First-principles data

| crystal | case | theory | remark | result |
|---|---|---|---|---|
| transition state for O diffusion into Ru(0001) | the most weakly bound atom of an adsorbed layer of 10.5 O atoms/nm² (6 per cell), with the others left on the surface, between its most stable site up to 2.15 Å deep and that 2.15 to 4.3 Å deep | rev-vdW-DF2 | - | largest displacement of a host atom (in the cell, from all its O atoms together) 0.34 Å; strain energy of the host lattice (in the cell, from all its O atoms together) 2.80 eV |
| the gas-phase ion-pair formation e⁻ + Mn(SiH3)(CO)5 → Mn(CO)5⁺ + SiH3⁻ + e⁻ | - | r2SCAN-D4//ωB97X-D3(BJ) | not checked against measurements; the double hybrid and the other functionals disagree | thermochemical threshold energy at 0 K 9.12 eV |